formula; symmetry; case; theory; result
Na₄SSe; No. 123; -; r²SCAN; volume per atom 24.3 Å3/atom
NaLiBe₂Sb₂; No. 164; +2.4% uniaxial strain along [11-20]; evGW0@r2SCAN; calculated direct band gap 2.096 eV
Sc₂TiZnN; No. 123; -; optB88-vdW; density of states N(E) averaged over approximately EF ± 0.4 eV 0.630 states/eV per atom
Ca₂Ge₂PAs₃; No. 5; -; r²SCAN; E_form -0.62 eV/atom